Calculated properties

When indium diffusion via vacancies in AuAl2 [Fm-3m, no. 225] (on Al's site, paired with a vacancy of Al, rich limits set by the pure elements or spontaneous vacancies, ignoring other compounds) is calculated with PBEsol on r2SCAN geometries (remark: the same calculation in r2SCAN missed its lab check; diffusion in real samples may be far faster), the activation energy for diffusion including vacancy formation in the gold-rich limit is 2.02 eV and the activation energy for diffusion including vacancy formation in the aluminum-rich limit is 2.70 eV.
We ran PBEsol ΔSCF on r2SCAN+rVV10 geometries on a surface Ti atom (bonded to 2 H and 9 Ti, and to C of the adsorbate; 0.2 Å above the adsorbate-free surface's top heavy atom; one of 2 alike) beside reacted SiMe3(NHSiMe3) (split into C6H12NSi2 (on Ti) and 7 × H (on Ti)) on pristine Ti(0001) (coverage 0.84 per nm²) (remark: its lab check passed, but had no case like this; other products may be lower) and found that its BE(Ti 2p3/2) relative to the Fermi edge with single-line experimental calibration is 453.97 eV and its XPS chemical shift of Ti 2p3/2 from the substrate component is 0.24 eV.
When a capacitor at V = 0 (film: wurtzite Ga0.67Sc0.33N (0001), both electrodes: VN (111) with N termination) (8 cation planes thick, ordered alloy with zigzag chains of the rarer cation, rock-salt VN strained to fit the film, abrupt single-domain model) is calculated with r2SCAN+rVV10 (remark: not checked against measurements), the mean out-of-plane polar cation–anion off-centring in the bulk material is 0.58 angstrom.
When dissociation of adsorbed Si2H6 into 2 adsorbed SiH3 on the Si-terminated NbSi2(10-12) surface precovered with 6.5 Br per nm² (1.53 nm² cell) is calculated with rev-vdW-DF2 (remark: this method missed its lab check on clean surfaces' barriers; the surface itself rearranges; the layer rearranges into a higher form than its reference, and a lower one may exist; only an estimate, as no saddle converged), the Ea of the reverse step, with the products adsorbed apart as the reference is 1.90 eV and the Ea,app (from the gas-phase reactant) is 1.27 eV.
We ran ωB97M-V/C-PCM//B3LYP-D4 on the aqueous cleavage of the Si-O bond of SiF3-OAl(OH)2(H2O) (a cluster model of a silicate of Al) by HF2⁻ (3 further explicit waters, etchant at 1 mol/L, an alternative to the lowest path found, associative path) (remark: this method missed its lab check; the metal has fewer neighbors than in many solids, so may react far more easily than its film; the metal may hold too few waters; forms with a further bridge, which can be much lower, were left out) and found that its Gibbs free energy barrier at 25 °C (largest rise from the reactants or any preceding minimum) is 55.7 kJ mol⁻¹.
We ran PBEsol on Al migration by the vacancy mechanism in CaF2 [Fm-3m] (path: the lowest for long-range travel, on Ca's site, paired with a vacancy of Ca, charge -1) (remark: a rival form or path lies close; not checked against measurements) and found that its ΔP_min, lowest principal value of the transition-state elastic dipole tensor less the orientational average of the ground-state one (P > 0 for expansion) is -5.2 eV, its ΔP2 (ΔP1 ≤ ΔP2 ≤ ΔP3), principal values of the saddle-point elastic dipole minus the orientation-averaged ground-state dipole, positive = expansive is 3.6 eV and its largest principal value of the saddle-point elastic dipole tensor relative to the orientationally averaged ground-state dipole tensor (positive for lattice expansion) is 12.8 eV.
We ran r2SCAN+rVV10 on Ca-Ti co-doped wurtzite Al0.67Sc0.33N with 8.33% Ca and 8.33% Ti on the cation sites (stress-free, one quasi-random Al24Sc16Ti4Ca4N48 cell, uniform polarization reversal through the layered hexagonal structure) (remark: this method missed its lab check; real films switch at far lower fields) and found that its Ec,int from the path's maximum slope, forward direction is 8.4 MV/cm and its intrinsic coercive field from the maximum slope of the switching path, backward is 6.5 MV/cm.
We ran r2SCAN on interstitial tungsten (W_i) in ordered Sc0.125Al0.875N [Cm, no. 8] (an ordered alloy) (remark: the spin is unsure; a lower state may be missing) and found that its W site-projected magnetic moment inside the PAW augmentation sphere, defect charge -1 is 0.01 μ_B and its W site-projected magnetic moment inside the PAW augmentation sphere, defect charge -2 is 0.48 μ_B.
We ran r2SCAN-D4/SMD//B3LYP-D4 on the splitting of the silicon–oxygen bond in SiH3-OH by an F⁻ ion in water (3 further explicit waters, etchant at 1 mol/L, associative path) (remark: this method missed its lab check; the change with temperature is unreliable; rough, as its top isn't a saddle) and found that its log10 of the pseudo-first-order Eyring rate constant per bond in s⁻¹ at 80 °C and 1 mol/L etchant is 0.4.
We ran r2SCAN on an added La atom in Ta4N5 [I4/m, no. 87] (having taken the site of one Ta, which it pushed off) and found that its q_Bader(La) is 1.64 e, its μ(La) is 0 μ_B, its trace of the relaxation volume tensor is 23.4 Å3 and its shortest La-N interatomic distance is 2.33 angstrom.
When oxygen vacancy near the a-HfO2/a-SiO2 interface (model 2) (1.8 Å into the amorphous HfO2 from interface 1, total charge 0, reaction: among the atoms of the O vacancy + H2, a step that breaks Hf-O, Hf-O, Hf-H, Hf-H, Hf-O and Hf-O and forms Hf-H, Hf-H, Hf-O and Hf-H) is calculated with HISS (remark: one path at one site in one model; not checked against measurements), the reaction energy is -0.80 eV.
We ran r2SCAN on interstitial hydrogen in amorphous InGaZnO4 (168-atom sample no. 7) (remark: a learned potential made the glass; the activation energy is too high, to judge by measurements) and found that its long-range migration enthalpy Em from the ground-state site, q = +1 is 1.08 eV.
When Cd_Si at the 90° Shockley partial in Si [Fd-3m, no. 227] (Burgers vector 1/6⟨112⟩, line along ⟨110⟩, glide plane (111), core structure: glide set, with the double-period reconstruction, one defect per 15.4 Å of line) is calculated with dielectric-dependent r2SCAN hybrid on r2SCAN geometries (remark: the same calculation in r2SCAN missed its lab check), the dislocation binding energy with the Fermi level at the middle of the band gap, positive if attractive, defect charge -1 in the bulk and 0 at the dislocation core is 1.07 eV.
When Ni(dmap)2 adsorbed on Al-terminated NiAl(100) (dmap: 1-dimethylamino-2-propoxide) is calculated with RPBE//rev-vdW-DF2 (remark: the same calculation in rev-vdW-DF2 missed its lab check on binding energies; a bond is so stretched that an adsorbate may be little more than its pieces), the Gibbs free energy change on adsorption (harmonic) at 200 °C and 10 Pa is -2.10 eV, the Gibbs free energy change on adsorption (harmonic) at 300 °C and 10 Pa is -1.80 eV and the Gibbs free energy change on adsorption (harmonic) at 400 °C and 10 Pa is -1.51 eV.
When the band of the symmetric C-H stretch of CH3 bonded to C (mixed with the symmetric C-H stretch of CH2 bonded to C and N; 2 modes per cell) at the reacting site after the step O-H* + SiMe3(NEt2) → O-SiMe2(NEt2)* + CH4 on (101) surface of α-cristobalite SiO2 with 4.9 Q³ silanols/nm² (1.6 nm² cell) is calculated with r2SCAN+rVV10 (remark: the product may have lower forms), the average interatomic distance in the bonds that stretch is 1.093 angstrom, the interatomic force constant along the bond axis, from the Cartesian Hessian is 29.9 eV/Å² and the band composition (share of the assigned motion) is 68 %.
When V_O defect in amorphous In-Zn oxide, In/Zn = 1/3 (153-atom sample no. 1) is calculated with HISS (remark: a learned potential made the glass; not checked against measurements; corrected for the glass's own relaxation), the long-range migration enthalpy Em from the ground-state site, q = +2 is 1.66 eV.